First-principles data

At the GGA-PBE level, the (100) face of indium aluminum antimonide (In4AlSb5) in Imm2 (9.1 Å thin film) shows an E_vac − E_CBM of 3.66 eV. According to GGA-PBE, the (11-20) Ga2NP surface in R3m (7.1 Å thin film) has an E_vac − E_CBM of 4.35 eV.